* Ga3BP4 (R3m, rhombohedral), at a pressure of 20 GPa: DFT-HSE06 calculated smallest direct gap 1.884 eV
* B3 ZnO: GLLB-SC calculated smallest direct gap 2.182 eV [experiment: band gap = 3.27 eV (zinc blende)]
* Be2MgAs2 (P-3m1, trigonal): PBE0-1/3 calculated smallest direct gap 4.343 eV
* InK4I3Br2 (C2/m, monoclinic), uniaxial strain ∥ [010]: +1%: DFT-HSE06 calculated smallest direct gap 3.406 eV
* Al3PSb2 (I-4m2, tetragonal), at a pressure of 6 GPa: DFT (LDA) calculated smallest direct gap 0.766 eV
* GaAlSb2 (R3m): HSE12s calculated smallest direct gap 1.267 eV
* ScAs3Se6 (R3m, rhombohedral): HSE06+D3(BJ) calculated smallest direct gap 0.958 eV
* Pb2MgSnTe4 (R3m), -2% biaxial strain in the (11-20) plane: DFT-PBEsol (remark: doubtful: the gap is so narrow that the bands may be crossed or inverted) calculated smallest direct gap 0.358 eV